* (benzene)(1,3-cyclohexadiene)ruthenium adsorbed on W(110), with half a layer of O in threefold hollows (2×1), coverage 0.88 per nm², reacted: split into RuC6H8 (on O and W) and C6H6 (unbound), 6 Ru-C bonds opened: r2SCAN+rVV10 (remark: not checked against measurements; other products may be lower) energy change on reactive adsorption of the gas-phase molecule (negative if exothermic) -2.47 eV
* zinc-blende BP (F-43m), Mg on B's site, charge -1, no free-carrier scattering: HSE06 (partly with r2SCAN force constants) + T-matrix and Boltzmann transport (remark: the same calculation in r2SCAN missed its lab check on dopants that give free carriers) number density of defects degrading the 300 K lattice thermal conductivity by 10% 1.7e+18 cm^-3, number density of defects degrading the 300 K lattice thermal conductivity by 50% 3.3e+19 cm^-3
* a-InGaZnO (In:Ga:Zn = 1:1:4), O atom (of a hydroxyl; neighbours Ga at 1.88 Å (which has 4 O), Zn at 2.05 Å (5 O), Zn at 2.24 Å (5 O); H at 1.010 Å; 1.01 Å from the defect) at interstitial H (charge +1; as a hydroxyl; nearest metals Zn at 2.3 Å, Ga at 2.4 Å, Ga at 2.7 Å, Zn at 2.8 Å and Zn at 3.2 Å): r2SCAN (remark: not checked against measurements; a learned potential made the glass; includes a lasting rearrangement of the glass; without the cell's charged background, about 0.2 eV higher per unit of positive charge; with the core hole its sign may differ) initial-state chemical shift of the O 1s binding energy from its mean in the defect-free film 0.85 eV, O 1s BE shift (initial state only, same atom, defective minus pristine) 1.20 eV
* hydroxylated α-cristobalite SiO$_2$(101) (single silanols, 4.9 OH/nm²), band of the O-H stretch of hydrogen-bonded OH bonded to Si (the 2nd highest in wavenumber of 3 such; one mode per cell) at the reacting site after the step O-H* + Si(nPr)(OMe)3 → O-Si(nPr)(OMe)2* + MeOH, 1.6 nm² cell: PBEsol (remark: such values missed their lab check in r2SCAN+rVV10; the product may have lower forms) harmonic frequency 3327 cm^-1
* amorphous InGaZnO4 of low density (5.53 g/cm³), O atom (neighbours Ga at 1.83 Å (which has 4 O), In at 2.10 Å (3 O), In at 2.23 Å (6 O); 4.22 Å from the defect) at an O vacancy holding one H (charge 0; as H on metal; the missing O was bonded to 2 In and 1 Zn; nearest metals Zn at 1.9 Å, In at 2.2 Å, In at 2.2 Å, In at 3.2 Å and Zn at 3.2 Å): LAK on r2SCAN geometries (remark: not checked against measurements; a learned potential made the glass; it may ionize in a larger cell; this form is never the stable one in HSE06) isotropic component of the ¹⁷O hyperfine tensor -77.0 MHz, smallest-magnitude principal value of the ¹⁷O hyperfine tensor -65.0 MHz, intermediate-magnitude principal component of the oxygen-17 hyperfine interaction -65.0 MHz, largest-magnitude principal value of the ¹⁷O hyperfine tensor -99.0 MHz
* β-trisilicon tetranitride, C$_{N}$–O$_{i}$, charge +2, spin 1/2, on the N site with 3 Si at a mean 1.73 Å, about C1 symmetry, nucleus: N with 3 Si at 1.70 to 1.77 Å, 2.87 Å from the atom with the most spin: HSE06 p-orbital spin population in the atom's PAW sphere 0.022 electrons
* two-atom system of uncharged V and Br in free space, lowest electronic state found, relative to the separate atoms: scalar-relativistic Hartree-Fock (remark: not checked against measurements) interatomic potential at 0.6 Å 767.8 eV, interatomic potential at 0.7 Å 474.0 eV, interatomic potential at 0.8 Å 301.1 eV, interatomic potential at 0.9 Å 191.8 eV, interatomic potential at 1 Å 122.8 eV, interatomic potential at 1.1 Å 79.27 eV
* fluorinated β-Ga$_2$O$_3$(010) with 11.6×10¹⁴ F/cm², reaction Ga(tfac)* + F* + Htfac(g) → Ga(tfac)2* + HF(g) (tfac = trifluoroacetylacetonate) at a top Ga atom (originally bonded to 3 F and 2 O), 1.37 nm² cell: rev-vdW-DF2//r2SCAN+rVV10 (remark: not checked against measurements; a state may be metastable; the surface is metastable, as it has a lower form) ligand uptake energy (negative = exothermic) 0.39 eV
* a-Al$_2$O$_3$ with a surface OH coverage of 7.2 per nm², reaction O-H* + Mo(MeCp)(CO)2(NO) → O-Mo(CO)2(NO)* + MeCpH (Mo(MeCp)(CO)2(NO) = dicarbonyl(methylcyclopentadienyl)(nitrosyl)molybdenum), 1.11 nm² cell: r2SCAN+rVV10 (remark: this method missed its lab check on barriers; a higher saddle may lie on the way; crowded by its periodic images; one patch of a glass that a learned potential made; the slab has a lower form) surface reaction barrier starting from the adsorbed state 1.28 eV, E$_{TS}$ relative to the separated reactants 0.18 eV
* one W atom on a free-standing h-BN monolayer with a four-atom vacancy (one N atom plus its three nearest neighbors removed): RPBE on r2SCAN+rVV10 geometries (remark: not checked against measurements; leaving the opening costs more) through-plane migration barrier across the sheet from the landing site 0.01 eV
* Co at the Σ7 (21-30) symmetric tilt boundary about [0001] in hcp Ru, substituting for Ru, 1.64 solute atoms per nm²: r2SCAN (remark: the functionals differ on the solute's moment) moment on the Co solute atom 1.69 μB
* cyclo[CH2CH2CH2CHCH] adsorbed on Si-terminated TiSi(210) (axes b < c < a): rev-vdW-DF2 adsorption-induced change in zero-point energy 0.01 eV, q$_{ads}$ (Bader) -0.09 e, ΔΦ (after minus before adsorption) at one adsorbate per 0.97 nm² -0.64 eV, highest harmonic vibrational frequency of the adsorbate 3099 cm^-1
* dissociation step SiH$_3$SiH(a) → SiH$_3$(a) + SiH(a) on the Si-terminated (10-11) slab of hexagonal MoSi$_2$: r2SCAN+rVV10//rev-vdW-DF2 (remark: the same calculation in rev-vdW-DF2 missed its lab check; the surface itself rearranges; an earlier saddle may be higher) reaction barrier measured from the adsorbed reactant 0.71 eV
* a-InGaZnO (In:Ga:Zn = 2:1:1), O atom (bonded to 1 In, 1 Ga and 1 Zn at 1.86 to 2.14 Å), defect-free, quenched sample 6: LAK on r2SCAN geometries (remark: such values missed their lab check; a learned potential made the glass; the sign means little, as η is near 1) NQCC C_Q for ¹⁷O 4.53 MHz
* gaseous Ti(OEt)2, name: diethoxotitanium: ωB97X-D3(BJ) Ti–O distance (center to ligand) 1.821 Å, O–Ti–O valence angle 166 degrees
* the fcc Cu(111) / about 10 Å of melt-quenched W2C / fcc Cu(111) junction, the lowest in energy of 3 small samples, listed from the bottom up, close-packed rows parallel, the two leads twinned: LAK + Landauer transport (remark: the same calculation in r2SCAN missed its lab check on sharp joins of pure metals; a learned potential made the glass) RA product 2.40 fΩ m², ⟨R⟩, average electron reflection probability 72.8 %, area-normalised Landauer conductance, G/A 0.3029 ×10¹⁵ S/m²